[PET-OMat-S (machine-learned potential)] ordered W0.25Mo0.75S1.5Se0.5 (P3m1, #156), neutral selenium-site vacancy (next to 3 W), pure-element reservoirs, 36-atom supercell (remark: doubtful: it includes the strain energy of another functional's geometry): formation enthalpy = 2.39 eV
[LDA] ordered Mg0.75Zn0.25O (R-3m, #166), (11-20) facet, 7.5 Å thick film: theoretical direct band gap = 1.194 eV
[LDA] Fe2CoNi (Imm2, #44), (100) facet, 3.7 Å thick film (remark: doubtful: it includes the strain energy of another functional's geometry): surface formation energy = 3.15 J/m^2
[PET-OMat-S (machine-learned potential)] Mg3Zn2O5 (I4/mmm), neutral Zn vacancy, 50-atom cell, from the pure elements: formation enthalpy = 3.60 eV
[PBEsol] silicon dicarbide (P-3m1, #164), (11-20) facet, 4.4 Å thick film: ionisation energy = 4.79 eV
[optB88-vdW] GeSi2N4 (Pm, #6), sulfur substitutional on nitrogen (site 2 of 8), substitution level 1/16 (remark: doubtful: it includes the strain energy of another functional's geometry): substitutional energy = 3.25 eV
[HSE03] ordered In0.375Ga0.5Al0.125P (Pm, #6): theoretical widest DOS gap near the Fermi level EF = 1.694 eV, theoretical ε(lowest unoccupied) − ε(highest occupied) = 1.694 eV
[HSE06@PBE] ordered In0.5Ga0.5Se0.5Te0.5 (P3m1, #156), free-standing 2D crystal, thickness of 2 layers (remark: doubtful): E_vac − E_CBM = 4.56 eV
[PBE+D4] ordered Na0.5Li0.5Ag4Cl5 (P-1, #2): average volume per atom = 21.0 Å3/atom
[PET-OMAD-S (machine-learned potential)] HfTa2C3 (I4/mmm, #139): elastic stiffness c44 = 119.9 GPa, Poisson's ratio from the Hill-averaged bulk and shear moduli = 0.257
[PBE+D3(BJ)] ordered SiAs0.5P0.5 (Cm, #8): average volume per atom = 20.7 Å3/atom
[PBEsol] NiFe (C2/m), (100) surface, 8.1 Å film: surface formation energy = 2.33 J/m^2
[LDA] HfSeTe (P3m1, #156), free-standing 2D crystal, thickness of 2 layers: electronic density of states near the Fermi level (within about 0.2 eV) = 0.212 states/eV per atom
[r2SCAN] Rh3Co2Al5 (C2/m, #12) (remark: doubtful: it includes the strain energy of another functional's geometry): formation energy per atom = -0.87 eV/atom
[revPBE] Hf2ZrTiO8 (P-42m), neutral Hf vacancy, 24-atom cell: M_tot per cell = 0.006 Bohr magnetons, maximum atom-resolved spin moment = 0.001 Bohr magnetons
[PBE+D3(BJ)] epsilon-gallium selenide, free-standing 2D crystal, thickness of 4 layers: cleavage energy = 0.30 J/m^2